HSE run on In4Pd3Pt (space group R-3m, rhombohedral), neutral indium vacancy (VIn) (next to 5 Pd and 3 Pt), 32 atoms/cell finished: electronic density of states near the Fermi level (within about 0.4 eV) = 0.289 states/eV per atom
GGA-PBEsol run on Nb9Mo7 (space group Pm-3m), Ta substituting for Nb (next to 8 Nb), 1 in 18 finished: electronic density of states near the Fermi level (within about 0.4 eV) = 0.742 states/eV per atom
vdW-DF3-opt2 run on C3N4Nb4W3 (space group P3m1, trigonal), arsenic at the nitrogen position (AsN) (site 4 of 4), 25% As-doped finished: electronic density of states near the Fermi level (within about 0.4 eV) = 0.282 states/eV per atom
r2SCAN+SOC run on Hf3AlCN (space group P-3m1), neutral Hf interstitial, 48-atom cell finished: electronic density of states near the Fermi level (within about 0.4 eV) = 0.329 states/eV per atom
optPBE-vdW run on AgCoHf4 (space group P4/mmm, tetragonal), gold at the silver position (AuAg), sublattice concentration 1/4 finished: electronic density of states near the Fermi level (within about 0.4 eV) = 0.705 states/eV per atom, spin polarization near the Fermi level = -6.35 %, total spin moment m_s of the cell = 1.887 μB, max. atomic spin moment m_s = 0.618 μB
OFR2 run on Au5Cu4 (space group I4/mmm, tetragonal) finished: electronic density of states near the Fermi level (within about 0.4 eV) = 0.277 states/eV per atom
GGA-PBEsol run on GdSn3 (space group P4/mmm), La substituting for Gd, 1 in 8 finished: electronic density of states near the Fermi level (within about 0.4 eV) = 0.807 states/eV per atom, spin polarization near the Fermi level = -5.45 %, total spin moment m_s of the cell = 6.786 μB, max. atomic spin moment m_s = 6.968 μB
HSE run on CuInLa (space group P31m, trigonal), gallium at the indium position (GaIn), sublattice concentration 1/9 finished: electronic density of states near the Fermi level (within about 0.4 eV) = 0.514 states/eV per atom
DFT-LDA run on ScSe2Y (space group P4/mmm, tetragonal), tellurium at the selenium position (TeSe) (next to 2 Sc and 4 Y), sublattice concentration 1/16 finished: electronic density of states near the Fermi level (within about 0.4 eV) = 0.628 states/eV per atom
r²SCAN run on Be12Nb (space group I4/mmm, tetragonal), neutral niobium-on-beryllium antisite (NbBe) (12-fold site), 52 atoms/cell finished: electronic density of states near the Fermi level (within about 0.4 eV) = 0.192 states/eV per atom
HSE run on Y2Ni4CuP3 (space group P-4m2), neutral P vacancy (5-fold site), 40-atom cell finished: electronic density of states near the Fermi level (within about 0.4 eV) = 0.314 states/eV per atom
r²SCAN run on Y2RuNiGa4 (space group Amm2), La substituting for Y (next to 10 Ga and 3 Ni), 1 in 8 finished: electronic density of states near the Fermi level (within about 0.4 eV) = 0.572 states/eV per atom
GGA-PBEsol run on cubic perovskite BaNbO3 (space group Pm-3m, cubic), arsenic at the niobium position (AsNb), sublattice concentration 1/7 finished: electronic density of states near the Fermi level (within about 0.4 eV) = 0.209 states/eV per atom
r²SCAN run on technetium(III) bromide (space group Pmmn, orthorhombic), neutral technetium vacancy (VTc), 32 atoms/cell finished: electronic density of states near the Fermi level (within about 0.4 eV) = 0.949 states/eV per atom
HSE run on Pt4Sn (space group C2/c, monoclinic) finished: electronic density of states near the Fermi level (within about 0.4 eV) = 0.433 states/eV per atom
mBEEF run on EuGe2Zn2 (space group I4/mmm, tetragonal) finished: electronic density of states near the Fermi level (within about 0.4 eV) = 0.525 states/eV per atom, spin polarization near the Fermi level = 48.68 %, max. atomic spin moment m_s = 6.719 μB
HSE run on LaPd2Y (space group P4/mmm, tetragonal) finished: electronic density of states near the Fermi level (within about 0.4 eV) = 0.627 states/eV per atom
HSE run on Ru5CoAl6 (space group P4/mmm), neutral Al vacancy (14-fold site), 24-atom cell finished: electronic density of states near the Fermi level (within about 0.4 eV) = 0.608 states/eV per atom
DFT-LDA run on Fe5Rh3 (space group Im-3m, cubic) finished: electronic density of states near the Fermi level (within about 0.4 eV) = 1.042 states/eV per atom, spin polarization near the Fermi level = -34.18 %, polycrystalline shear modulus in the Voigt-Reuss-Hill approximation = 94.08 GPa, Young's modulus E in the Hill approximation = 247.8 GPa, single-crystal elastic constant C11 = 302.9 GPa, single-crystal elastic constant C12 = 187.5 GPa
r²SCAN run on NbO8TaTi2 (space group Cm, monoclinic) finished: electronic density of states near the Fermi level (within about 0.4 eV) = 0.554 states/eV per atom
r2SCAN+SOC run on GeLa6S2Te3 (space group C2/m, monoclinic), phosphorus at the tellurium position (PTe) (site 2 of 2), sublattice concentration 1/9 finished: electronic density of states near the Fermi level (within about 0.4 eV) = 0.448 states/eV per atom
r²SCAN run on Sc7Y (space group Fm-3m, cubic), lanthanum at the yttrium position (LaY), sublattice concentration 1/4 finished: electronic density of states near the Fermi level (within about 0.4 eV) = 1.731 states/eV per atom
r²SCAN run on Co6Si4Zr (space group P-6m2, hexagonal), neutral silicon vacancy (VSi) (9-fold site), 33 atoms/cell finished: electronic density of states near the Fermi level (within about 0.4 eV) = 0.728 states/eV per atom
r2SCAN+SOC run on Hf2TiNbSi8 (space group C222) finished: electronic density of states near the Fermi level (within about 0.4 eV) = 0.251 states/eV per atom